Task: estimate the r²SCAN result for RbTlPdF3Br (Pm) (biaxial ε_∥ = +1%, (001) plane).
Answer: E_strain 0.624 meV/atom and average in-plane stress (σ_xx + σ_yy)/2 (tensile > 0) 0.444 GPa

Task: estimate the r2SCAN+D3(BJ) result for orthorhombic antimony(III) selenide (uniaxial strain ∥ [001]: -2%).
Answer: E_strain 1.258 meV/atom and tension-positive uniaxial stress -0.746 GPa